{"compound": "an O vacancy with added H near the interface of amorphous Al2O3 on amorphous InGa3Zn2O8", "system": "0.3 Å into the amorphous InGa3Zn2O8 from interface 1", "method": "HSE06", "remark": "one site in one model; a metastable level; the glass itself may hold the carrier; the passivant doesn't stay bonded at the defect; its depth differs with its charge; this method missed its lab check", "transition level above valence band of amorphous InGa3Zn2O8 (+2/+1) [eV]": 0.89}